crystal; space group; system; theory; remark; result
AlN(0001) fully covered by NH₂ and NH₃ in a 3:1 ratio, one per top Al site; -; reaction Ru(C6H6)(chd) → Ru(C6H6)* + chd (Ru(C6H6)(chd) = (benzene)(1,3-cyclohexadiene)ruthenium), 1.00 nm² surface unit cell, gas-phase pressure of 10 Pa; transition-state theory on HSE06-D3(BJ)//r2SCAN+rVV10; "r2SCAN+rVV10 missed its lab check on sticking probabilities; a lower path may exist; a spin crossing wasn't calculated; the path was followed in a higher electronic state; the polar slab has an unscreened field"; "Arrhenius activation energy of the reaction from the adsorbed state (250 °C) 2.58 eV; log10 of the rate constant of the reaction from the adsorbed state in s⁻¹ (250 °C) -10.3; log10 of the reverse rate constant in s⁻¹ (250 °C) 7.7; log10 of the reaction probability per collision (250 °C) -22.2"
gas-phase ion-pair formation e⁻ + ZnEt(iPr) → ZnEt⁻ + iPr⁺ + e⁻; -; -; B2GP-PLYP-D3(BJ)//ωB97X-D3(BJ); not checked against measurements; thermochemical threshold energy at 0 K 9.15 eV
cyclic adsorbate cyclo[CH(O)CH₂CHCHCHCH₂CH₂CH] on a Cu(111) slab; -; -; rev-vdW-DF2; -; "shortest bond from adsorbate O to surface Cu 1.99 Å; shortest bond from adsorbate C to surface Cu 2.03 Å; O-C bond length within the adsorbate 1.43 Å; longest C-C bond length within the adsorbate 1.54 Å"
gaseous Rh(C5Me5); -; name: (pentamethylcyclopentadienyl)rhodium; ωB97M-V//ωB97X-D3(BJ); the singlet is spin-contaminated, so the true gap is probably about twice this; electronic energy of the singlet relative to the triplet 0.23 eV
H₂ on the Si-precovered (16.9 atoms nm⁻²), Si-terminated tetragonal MoSi₂(112) surface; -; simulation cell of 1.24 nm² in the surface plane; r2SCAN+rVV10//rev-vdW-DF2; "the same calculation in rev-vdW-DF2 missed its lab check on clean surfaces; the surface itself rearranges; the layer rearranges into a lower form than its reference; the layer has a lower arrangement that the search missed"; "adsorption energy (negative if bound) -0.08 eV; change in adsorption energy from the clean surface (positive if weaker) -0.02 eV"
perovskite-phase SrSnO₃; -; (001) thin film at a biaxial misfit strain of +1%, Pnma symmetry; r2SCAN+rVV10; not checked against measurements; "share of O in the valence band edge 0.95; share of O in the conduction band edge 0.50; share of Sn in the conduction band edge 0.46"
the Σ83 (735)[11-2] symmetric tilt grain boundary in CsCl-type RhAl; -; -; PBEsol + Landauer transport; the same calculation in r2SCAN missed its lab check on pure metals' clean boundaries; "specific resistance 3.19 fΩ m²; mean electron reflection probability 58.0 %; Landauer conductance per area 0.1818 ×10¹⁵ S/m²"
the reaction Al(N(CH3)2)(C2H5)* → Al(N(CH3)2)* + C2H5* on Al/Sc-terminated Al3Sc(111); -; -; rev-vdW-DF2; -; "Al-C distance in the transition state (breaking bond) 2.60 Å; magnitude of the transition state's imaginary frequency (rigid slab) 114 cm-1; net Bader charge on the adsorbate in the transition state -0.93 e; zero-point correction to the forward barrier -0.06 eV"
non-crystalline In–Ga–Zn oxide with [In]:[Ga]:[Zn] = 2:1:2; -; "In atom (bonded to 6 O; 3.91 Å from the defect) at an O vacancy holding one H (charge +1; as H on metal; the missing O was bonded to 3 In and 1 Ga; nearest metals Ga at 1.8 Å, In at 2.4 Å, In at 2.5 Å, In at 2.5 Å and Ga at 3.6 Å)"; LAK on r2SCAN geometries; "such values missed their lab check, which had only other elements; a learned potential made the glass"; quadrupole coupling C_Q of ¹¹⁵In -129 MHz
nickel monoaluminide; Pm3̄m, cubic; aluminum-site silver; DFT (r2SCAN); not checked against measurements; "formation energy relative to that of Ag's most stable site (extreme Ni-rich limit, where a native defect costs no energy) 0.00 eV; formation energy relative to that of Ag's most stable site (extreme Al-rich limit, where a native defect costs no energy) 0.92 eV; formation energy relative to that of Ag's most stable site (chemical potentials midway between their two extremes) 0.00 eV"
non-crystalline In–Ga–Zn oxide with [In]:[Ga]:[Zn] = 1:2:1; -; "O atom (bonded to 1 In and 2 Ga; 2.97 Å from the defect) at an O vacancy (charge 0; the missing O was bonded to 1 In and 2 Ga; nearest metals Ga at 1.4 Å, In at 1.7 Å, Ga at 2.9 Å, Zn at 3.3 Å and Ga at 3.4 Å)"; DFT (r2SCAN); "such values missed their lab check; a learned potential made the glass"; "quadrupole coupling C_Q of ¹⁷O 5.38 MHz; field-gradient asymmetry η 0.49"
alpha-alumina; R3̄c, rhombohedral; aluminum-site zirconium, lowest-energy configuration for each charge state; DD-r2SCAN; not checked against measurements; "lowest principal value of the elastic dipole (positive if it expands the crystal) (charge +1, Fermi level at the valence band top) 17.0 eV; middle principal value of the elastic dipole (positive if it expands the crystal) (charge +1, Fermi level at the valence band top) 17.0 eV; highest principal value of the elastic dipole (positive if it expands the crystal) (charge +1, Fermi level at the valence band top) 19.6 eV"
reaction of HF with Si(OSiH₃)(OH)F–OSiH₃ (model compound for SiO₂) that cleaves the Si–O linkage in aqueous solution; -; with 3 extra explicit water molecules and 1 M etchant, via an associative route; ωB97M-V/SMD//B3LYP-D4; this method missed its lab check; "Gibbs energy of the reactant complex relative to the separated reactants (25 °C) 22.7 kJ/mol; Gibbs energy of the first transition state relative to the separated reactants (Si-F forms and 2 H transfers, 25 °C) 44.7 kJ/mol; Gibbs energy of the first intermediate relative to the separated reactants (adduct, 25 °C) 24.5 kJ/mol; Gibbs energy of the second transition state relative to the separated reactants (H transfer, 25 °C) 36.5 kJ/mol; Gibbs energy of the second intermediate relative to the separated reactants (adduct, 25 °C) 36.0 kJ/mol; Gibbs energy of the third transition state relative to the separated reactants (Si-O breaks, 25 °C) 40.1 kJ/mol"
the gas-phase reaction Sc(N(CH3)2)3 → Sc(N(CH3)2)2(CH3N) + CH3; -; -; RPBE//PBE0-D3(BJ); not checked against measurements; reaction enthalpy at 298 K 287.2 kJ/mol
rhombohedral Sb2Te3; R-3m; interstitial F; DD-RSH-CAM; -; distance from the F atom to its nearest neighbour, Sb (charge -1) 1.99 Å
amorphous InGaZnO₄ cooled from the melt at 3 K/ps; -; "O atom (bonded to 1 In, 1 Ga and 1 Zn; 3.81 Å from the defect) at an O vacancy holding two H (charge +2; as one H on metal and a hydroxyl; the missing O was bonded to 2 In, 1 Ga and 1 Zn; nearest metals Ga at 1.9 Å, Zn at 2.1 Å, In at 2.3 Å, In at 2.5 Å and Zn at 3.3 Å)"; DFT (r2SCAN); "such values missed their lab check; a learned potential made the glass"; "quadrupole coupling C_Q of ¹⁷O -3.19 MHz; field-gradient asymmetry η 0.85"
SiO₂(101) (α-cristobalite, single SiOH: 4.9 nm⁻²); -; "N atom (in CH4Cl2HfN; bonded to H, C and Hf; accepting an H bond from O) of the adsorbed product of the step O-HfCl3* + MeNH2 → O-HfCl2(NHMe)* + HCl (earlier: HfCl4 binds at O-H and loses Cl as HCl), θ = 0.61 nm⁻²"; HSE06 ΔSCF on r2SCAN+rVV10 geometries; "its lab check passed, but had no case like this; the product may have lower forms"; core-level N 1s binding energy (from the vacuum level of the adsorbate-free surface, calibrated to one measured line) 403.82 eV
single Li atom on freestanding 1H-WS₂ monolayer with one S vacancy in the top S layer; -; binding site reached from above the sheet; r2SCAN+rVV10; -; "Bader charge of Li 0.91 e; Hirshfeld moment of Li 0.02 μB; net spin moment 1 μB; shortest Li-W distance 2.90 Å"
clean Si(001)-2×1, strained by +3.0% in its plane; -; reaction PH3(g) → PH2* + H* (dissociative adsorption) at the two atoms of one dimer (bare Si and bare Si), 2.51 nm² cell; transition-state theory on RPBE//r2SCAN+rVV10; r2SCAN+rVV10 missed its lab check on barriers; "log10 of the rate of crossing the barrier in s⁻¹ (from the gas at 1 Torr, per free site, 800 °C) 2.8; log10 of the rate of crossing the barrier in s⁻¹ (from the gas at 1 Torr, per free site, 1000 °C) 2.8; log10 of the rate constant of crossing the barrier in s⁻¹ (from the adsorbed state, 400 °C) 8.6; log10 of the rate constant of crossing the barrier in s⁻¹ (from the adsorbed state, 600 °C) 9.5; log10 of the rate constant of crossing the barrier in s⁻¹ (from the adsorbed state, 800 °C) 10.1; log10 of the rate constant of crossing the barrier in s⁻¹ (from the adsorbed state, 1000 °C) 10.5"
one Pt dopant at a first-layer Rh lattice site of the Rh(111) slab; -; -; rev-vdW-DF2; -; "height of Pt above the clean surface's top atoms 0.07 Å; displacement of Pt from the lattice site 0.07 Å; distance from Pt to the nearest Rh 2.71 Å; Bader charge of Pt -0.32 e; largest displacement of a host atom 0.02 Å"
β-silicon nitride; -; silicon-site titanium, charge -2, spin 1, about Cs symmetry, nucleus: N with 3 Si at 1.72 to 1.76 Å, 3.25 Å from the atom with the most spin; hybrid DFT (HSE06); -; net p spin on the atom (in its PAW sphere) 0.005 electrons
Mo5Si3; I4/mcm; interstitial Si; LAK + defect scattering theory; "not checked against measurements; less reliable, as a host atom has left its site"; residual resistivity in the dilute limit (averaged over directions) 67.4 μΩ cm per at.%
NSi₂H₆⁺ (rearranged structure) + HfCl₃⁻ ion-pair channel of electron collisions with HfCl₃(NSi₂H₆) in the gas phase; -; -; ωB97M-V//ωB97X-D3(BJ); not checked against measurements; thermochemical threshold energy at 0 K 9.41 eV
the reaction Ru(acac)3* → Ru(acac)2* + acac* on Ru(0001); -; acac: acetylacetonate; harmonic transition-state theory on RPBE//rev-vdW-DF2; "an adsorbed state has a lower form, perhaps behind a barrier; DFT didn't follow the whole path; the reactant is unbound in this method, so this means little"; "log10 of the forward rate constant in s⁻¹ (200 °C) 9.3; log10 of the forward rate constant in s⁻¹ (300 °C) 9.9; log10 of the forward rate constant in s⁻¹ (400 °C) 10.3"
2H-tungsten diselenide; -; complex formed by tungsten-site tantalum and selenium-site nitrogen, 2H polytype, at the measured lattice, charge -1, Cs symmetry, atom: the defect's N, with 2 W and 1 Ta as neighbours; DFT (r2SCAN); -; "on-site force constant (stiffest axis, with all other atoms held) 18.0 eV/Å²; on-site force constant (middle axis, with all other atoms held) 16.9 eV/Å²; on-site force constant (softest axis, with all other atoms held) 15.2 eV/Å²"
S substituting for Co at the coincidence interface of Si-terminated CoSi2(111) with Ru(0001); -; A = 0.86 nm² per solute, coincidence lattice of 7:13 surface meshes, azimuthal rotation 5.2°, Ru strained by 2% and 2%; DFT (r2SCAN); "not checked against measurements; an idealized interface, with no sites tried inside the Ru; the conductor would break within itself first"; free-surface segregation energy from a substitutional site in bulk CoSi2 (negative if bound) (solute on the CoSi2 fracture surface) -2.32 eV
anatase TiO2; I41/amd; Bi on Ti's site, in its lowest form at each charge; hybrid DFT (HSE06); not checked against measurements; "lowest principal value of the elastic dipole (positive if it expands the crystal) (charge -1, Fermi level at the valence band top) 24.5 eV; middle principal value of the elastic dipole (positive if it expands the crystal) (charge -1, Fermi level at the valence band top) 28.1 eV; highest principal value of the elastic dipole (positive if it expands the crystal) (charge -1, Fermi level at the valence band top) 28.1 eV"
conversion of adsorbed CHC and adsorbed oxygen into adsorbed C2 and adsorbed OH on Mo(111); -; -; RPBE//rev-vdW-DF2; -; activation barrier from the separately adsorbed reactants 0.80 eV
non-crystalline In–Ga–Zn oxide with [In]:[Ga]:[Zn] = 2:1:1; -; O atom (bonded to 3 In and 1 Zn at 2.08 to 2.45 Å), no defects, quench #6; r2SCAN with semicore states; "such values missed their lab check; a learned potential made the glass"; quadrupole coupling C_Q of ¹⁷O 4.41 MHz
gas-phase reaction LaCp2(NEt2) → LaCp2 + NEt2; -; -; CCSD(T)//PBE0-D3(BJ); "not checked against measurements; a large T1 diagnostic"; bond dissociation enthalpy at 298 K 352.2 kJ/mol
reactant complex of the gas-phase reaction HfCpCl3 + Si(NH2)3 → HfCpCl2 + SiCl(NH2)3; -; "doublet; second reactant: a molecular model of a K centre, which is a threefold Si with an unpaired electron; surface modeled: silicon nitride"; PBE0-D3(BJ)//ωB97X-D3(BJ); "not checked against measurements; strong spin-orbit coupling is left out"; enthalpy at 298 K relative to the separated reactants -107.1 kJ/mol
tantalum disilicide; P6₂22, hexagonal; randomly distributed Si_Ta substitutional defects, concentration 17% on the tantalum sublattice, 5.8 per 100 sites overall; DFT (PBEsol); many defects may have changed form on relaxing; "typical distance from Ta to the nearest Ta 3.20 Å; typical distance from Ta to the nearest Si 2.59 Å; typical distance from Si to the nearest Si 2.53 Å"